Simulation summary

Within r2SCAN, interstitial H near the interface of Al2O3 on As-terminated In0.5Ga0.5As(001) (9.2 Å into the In0.5Ga0.5As from interface 1, the upper As-terminated (001) face of In0.5Ga0.5As against Al2O3, bonded to 1 As + 1 In at charge +1, bonded to 1 Ga at charge -1) (remark: one site in one model; one charge is only metastable; the same calculation in HSE06 missed its lab check) is found to have a (+1/0) charge transition level above the VBM of In₀.₅Ga₀.₅As of 0.84 eV.